Computed values

rSCAN gives orthorhombic HfTiSn2O8 [Imm2, orthorhombic] (remark: doubtful: it includes the strain energy of another functional's geometry) an energy relative to the composition-weighted average of HfTi3O8 and HfSn3O8 in their Immm forms of 23.96 meV per atom.